Calculated properties

scandium yttrium aluminum nitride Sc3YAl2N6 in No. 8; PBE (remark: doubtful: it includes the strain energy of another functional's geometry); E_form: -1.55 eV per atom
Cs2Au2I3Cl3 in Fmm2; BLYP+D3; E_form: -1.25 eV per atom
iridium mercury oxide Ir2Hg2O7 in No. 227; PBE; E_form: -0.58 eV per atom
Sr2TiSnO6 in P4/mmm; PBEsol; E_form: -2.75 eV per atom
InGa5SbAs5 in P3m1; PBE; E_form: -0.28 eV per atom
Pb2BiAsO6 in P4/mmm; r2SCAN (remark: doubtful: it includes the strain energy of another functional's geometry); E_form: -1.00 eV per atom
cesium gold copper oxide Cs2AuCuO4 in No. 38; PBEsol; E_form: -0.94 eV per atom
cesium copper bismuth fluoride Cs2CuBiF6 in No. 123; PET-MAD-S 1.6 (machine-learned potential); E_form: -2.43 eV per atom